cubic ScAu2Sn (Fm-3m, no. 225), 119Sn Mössbauer spectroscopy; DFT-r2SCAN; Sn IS vs. CaSnO3 or SnO2 1.95 mm/s; QS(Sn) 0.00 mm/s